Computed values

## a-InGaZnO4 cooled at a rate of 3 × 10¹² K/s, In atom (bonded to 6 O; 3.16 Å from the defect) at interstitial H (charge +1; as a hydroxyl; nearest metals Zn at 2.3 Å, Ga at 2.4 Å, Zn at 2.4 Å, In at 2.6 Å and Zn at 2.7 Å)
r²SCAN results
remark: not checked against measurements; a learned potential made the glass; without the cell's charged background, about 0.2 eV higher per unit of positive charge; with the core hole its sign may differ
initial-state In 1s binding energy relative to the average for indium in the defect-free film: -0.28 eV
In 1s binding energy shift without final-state effects, relative to the same atom in the absence of the defect: 0.18 eV

## amorphous In-Ga-Zn oxide (In:Ga:Zn = 3:1:2), In atom (bonded to 6 O; 3.67 Å from the defect) at an O vacancy (charge +2; the missing O was bonded to 3 In and 1 Zn; nearest metals In at 2.4 Å, In at 2.5 Å, In at 2.6 Å, Zn at 2.8 Å and In at 3.5 Å)
r²SCAN results
remark: not checked against measurements; a learned potential made the glass; without the cell's charged background, about 0.2 eV higher per unit of positive charge; with the core hole its sign may differ
initial-state In 1s binding energy relative to the average for indium in the defect-free film: -0.09 eV
In 1s binding energy shift without final-state effects, relative to the same atom in the absence of the defect: 0.01 eV

## amorphous In-Zn oxide (In:Zn = 2:1), In atom (with a share of the trapped electrons; neighbours O at 2.10, 2.17, 2.20, 2.22 and 2.28 Å; nearest metal In at 2.94 Å; 3.91 Å from the defect) at interstitial H (charge -1; as a hydroxyl; nearest metals In at 2.6 Å, Zn at 2.7 Å, In at 2.7 Å, In at 2.7 Å and Zn at 2.8 Å)
r²SCAN results
remark: not checked against measurements; a learned potential made the glass; it may ionize in a larger cell; metals trap two of the electrons, and in HSE06 such forms are almost never as stable as charge +1; without the cell's charged background, about 0.2 eV higher per unit of positive charge; with the core hole its sign may differ
initial-state In 1s binding energy relative to the average for indium in the defect-free film: -0.07 eV
In 1s binding energy shift without final-state effects, relative to the same atom in the absence of the defect: 0.36 eV

## amorphous In-Zn-O with In:Zn = 5:1, In atom (bonded to 6 O; 2.85 Å from the defect) at interstitial H (charge +1; as a hydroxyl; nearest metals In at 2.5 Å, In at 2.7 Å, In at 2.8 Å, In at 2.8 Å and In at 2.9 Å)
r²SCAN results
remark: not checked against measurements; a learned potential made the glass; without the cell's charged background, about 0.2 eV higher per unit of positive charge; with the core hole its sign may differ
initial-state In 1s binding energy relative to the average for indium in the defect-free film: 0.32 eV
In 1s binding energy shift without final-state effects, relative to the same atom in the absence of the defect: 0.28 eV

## amorphous phase of In-Ga-Zn-O with 2:1:1 cation stoichiometry, In atom (bonded to 5 O; 3.59 Å from the defect) at an O vacancy holding one H (charge +1; as H on metal; the missing O was bonded to 4 In; nearest metals In at 2.0 Å, In at 2.3 Å, In at 2.5 Å, In at 2.7 Å and In at 3.6 Å)
r²SCAN results
remark: not checked against measurements; a learned potential made the glass; without the cell's charged background, about 0.2 eV higher per unit of positive charge; with the core hole its sign may differ
initial-state In 1s binding energy relative to the average for indium in the defect-free film: 0.01 eV
In 1s binding energy shift without final-state effects, relative to the same atom in the absence of the defect: 0.00 eV

## amorphous phase of In-Ga-Zn-O with 4:1:1 cation stoichiometry, In atom (bonded to 5 O; 3.79 Å from the defect) at interstitial H (charge +1; as a hydroxyl; nearest metals In at 2.6 Å, In at 2.6 Å, In at 2.7 Å, In at 3.2 Å and In at 3.5 Å)
r²SCAN results
remark: not checked against measurements; a learned potential made the glass; the structure isn't a minimum in HSE06; without the cell's charged background, about 0.2 eV higher per unit of positive charge; with the core hole its sign may differ
initial-state In 1s binding energy relative to the average for indium in the defect-free film: 0.20 eV
In 1s binding energy shift without final-state effects, relative to the same atom in the absence of the defect: 0.03 eV

## amorphous In-Ga-O with In:Ga = 3:1, In atom (bonded to 6 O; 2.56 Å from the defect) at interstitial H (charge +1; as a hydroxyl; nearest metals In at 2.6 Å, In at 2.7 Å, In at 2.8 Å, Ga at 2.9 Å and In at 3.5 Å)
r²SCAN results
remark: not checked against measurements; a learned potential made the glass; without the cell's charged background, about 0.2 eV higher per unit of positive charge; with the core hole its sign may differ
initial-state In 1s binding energy relative to the average for indium in the defect-free film: -0.26 eV
In 1s binding energy shift without final-state effects, relative to the same atom in the absence of the defect: 0.22 eV

## amorphous In-Zn-O with In:Zn = 1:1, In atom (bonded to 4 O and 1 H; to 5 O without the defect; 2.22 Å from the defect) at an O vacancy holding two H (charge 0; as two H on metals; the missing O was bonded to 4 In; nearest metals In at 2.1 Å, In at 2.2 Å, In at 2.2 Å, In at 2.3 Å and Zn at 3.5 Å)
r²SCAN results
remark: not checked against measurements; a learned potential made the glass; with the core hole its sign may differ
initial-state In 1s binding energy relative to the average for indium in the defect-free film: 0.13 eV
In 1s binding energy shift without final-state effects, relative to the same atom in the absence of the defect: 0.33 eV

## amorphous phase of In-Ga-Zn-O with 4:2:3 cation stoichiometry, In atom (bonded to 5 O; 2.93 Å from the defect) at interstitial H (charge -1; as H on metal; nearest metals In at 1.8 Å, Zn at 1.8 Å, Ga at 2.8 Å, In at 2.9 Å and Zn at 3.0 Å)
r²SCAN results
remark: not checked against measurements; a learned potential made the glass; usually not the lowest form at this charge; without the cell's charged background, about 0.2 eV higher per unit of positive charge; with the core hole its sign may differ
initial-state In 1s binding energy relative to the average for indium in the defect-free film: 0.36 eV
In 1s binding energy shift without final-state effects, relative to the same atom in the absence of the defect: -0.04 eV